Calculated properties

According to r²SCAN+rVV10, rock salt Al0.75Sc0.25N with compensating vacancies on 4.17% of the cation sites and compensating vacancies on 4.17% of the N sites (relaxed lattice parameters and positions (zero stress), one Al$_{34}$Sc$_{12}$N$_{46}$ SQS, no configurational averaging) has a mean Bader charge of Al of 2.52 e, a mean Bader charge of Sc of 1.89 e and a mean Bader charge of N of -2.35 e.
At the r²SCAN-D4//PBE0-D3(BJ) level, the gas-phase reaction GeMe3(hmds) → GeMe3 + hmds (hmds: bis(trimethylsilyl)amido) (remark: not checked against measurements) shows a bond dissociation enthalpy at 298 K of 348.4 kJ/mol.
According to r2SCAN, the Co_Si substitutional defect at the (011) twin boundary in C54-type TiSi$_{2}$ (substitutional on the Si sublattice, 2.0 Å from the grain-boundary plane, coverage 1 atom per 1.13 nm², cell with a shortest and c longest) (remark: not checked against measurements) has a segregation energy from a substitutional site in bulk TiSi2 (negative if bound) of -0.28 eV.
At the PBEsol level, wurtzite GaN with Ge on 12.5% of the cation sites and compensating vacancies on 4.17% of the cation sites (stress-free, one quasi-random Ga40Ge6N48 cell) (remark: the same calculation in r2SCAN+rVV10 missed its lab check) shows an optical permittivity perpendicular to c of 5.90 and an optical permittivity along c of 6.07.
At the PBEsol level, the step along [-111] on the (211) surface of Mo (Im$\bar{3}$m, #229) (non-reconstructed (734) vicinal slab, 1 ML step height, 15.5 Å terrace width) shows a lowering of the step energy by relaxation (per period) of -103 meV, a number of missing neighbours per period (within 3.25 Å, beyond the terraces') of 0.0, a step period of 2.71 Å and a step height of 1.28 Å.
At the r2SCAN level, an O atom (bonded to 3 In and 1 Zn at 2.09 to 2.29 Å) in amorphous indium gallium zinc oxide with an atomic ratio of In:Ga:Zn = 3:1:2 (quenched structure 2, no defects) (remark: such values missed their lab check; a learned potential made the glass) shows a quadrupole coupling C_Q of ¹⁷O of 4.10 MHz and a field-gradient asymmetry η of 0.33.
At the HSE06 at r²SCAN's lattice level, an interstitial hydrogen atom (H$_{i}$) in GaN (charge +1, C3v symmetry, local vibrational mode: the 2nd highest of 2, mostly of atoms other than the defect's H, 2-fold degenerate, in a phonon gap) (remark: its lab check passed, but had no case like this) shows a harmonic wavenumber of 500 cm-1.
At the HSE06 level, O vacancy with added F near the amorphous HfO$_{2}$/amorphous InGaZnO$_{4}$ interface (1.1 Å from interface 1 on the amorphous HfO$_{2}$ side) (remark: one site in one model; shallow levels aren't counted; includes a wider rearrangement of the stack) shows a stable charge across the gap of amorphous InGaZnO4 of 1 e.